Crystal; System; Method; Calculated direct band gap [eV]
SiO2 (silica); (001)-oriented film, ~9 Å thick, outermost O replaced by Te; HSEsol; 2.516